DFT results

With DFT (r2SCAN), we obtain for a (110) slab of orthorhombic Ag2MgGeS4 (space group Pmn21) (Mg-terminated, with S beneath, from the bulk band edges) a valence band maximum below the vacuum level of 5.62 eV.

Calculations on the (112) surface of orthorhombic CrVO4 (space group Cmcm) (ending in 2 O over O, from the bulk band edges) with r2SCAN+U yield a valence band maximum below the vacuum level of 7.45 eV.

Calculations on the (100) surface of BaTi2O5 (space group C2) (ending in O over Ba, from the bulk band edges) with DFT (r2SCAN) yield a valence band maximum below the vacuum level of 6.21 eV.

With hybrid DFT (HSE06), we obtain for a (110) slab of tetragonal Zn2SnGeN4 (space group I-4) (N-terminated, with ZnSn beneath, from the bulk band edges) a valence band maximum below the vacuum level of 6.18 eV.

Calculations on a (010) slab of orthorhombic Ag3SbS4 (space group Pmn21) (terminated by 2 S, with 2 Ag beneath, from the bulk band edges) with DFT (r2SCAN) yield a valence band maximum below the vacuum level of 5.78 eV.

With hybrid DFT (HSE06), we obtain for a (10-10) slab of hexagonal ZnS (space group P63mc) (Zn5S5-terminated, with Zn6S6 beneath, from the bulk band edges) a valence band maximum below the vacuum level of 7.00 eV. In the lab, ZnS (phase not stated) shows an ionisation energy of 7.6 eV.

Calculations on a (172) slab of orthorhombic Sn2IF3 (space group Cmcm) (Sn2IF3-terminated, with Sn2IF3 beneath, from the bulk band edges) with DFT (r2SCAN) yield a valence band maximum below the vacuum level of 5.69 eV.

Calculations on a (100) slab of orthorhombic RbF·H2O (space group Pnma) (O-terminated, with 2 H beneath, from the bulk band edges) with hybrid DFT (HSE06) yield a valence band maximum below the vacuum level of 9.07 eV.

With DFT (r2SCAN), we obtain for a (010) slab of monoclinic Na3AlH6 (space group P21/c) (H-terminated, with H and NaH beneath, from the bulk band edges) a valence band maximum below the vacuum level of 5.41 eV.

With r2SCAN+rVV10, we obtain for a (11-1) slab of monoclinic AgCuIn2Te2Se2 (space group C2) (Se-terminated, with In beneath, from the bulk band edges) a valence band maximum below the vacuum level of 5.24 eV.

Calculations on a (110) slab of orthorhombic KNaGeO3 (space group Pna21) (Na-terminated, with KO beneath, from the bulk band edges) with hybrid DFT (HSE06) yield a valence band maximum below the vacuum level of 5.23 eV.

Calculations on a (100) slab of orthorhombic VP2O7 (space group Fdd2) (O-terminated, with P beneath, from the bulk band edges) with hybrid DFT (HSE06) yield a valence band maximum below the vacuum level of 9.27 eV.

With hybrid DFT (HSE06), we obtain for a (101) slab of tetragonal HfGeO4 (space group I41/a) (HfO-terminated, with O beneath, from the bulk band edges) a valence band maximum below the vacuum level of 7.69 eV.

Calculations on the (311) surface of spinel MgIn2O4 (space group Fd-3m) (ending in half a plane of In over 3 O, from the bulk band edges) with hybrid DFT (HSE06) yield a valence band maximum below the vacuum level of 7.19 eV.

With hybrid DFT (HSE06), we obtain for a (001) slab of chalcopyrite ZnSnAs2 (terminated by a half-occupied layer of As, with ZnSn beneath, from the bulk band edges) a valence band maximum below the vacuum level of 5.23 eV.

With hybrid DFT (HSE06), we obtain for a (010) slab of orthorhombic Na2UO4 (space group Pbam) (NaO-terminated, with O beneath, from the bulk band edges) a valence band maximum below the vacuum level of 6.08 eV.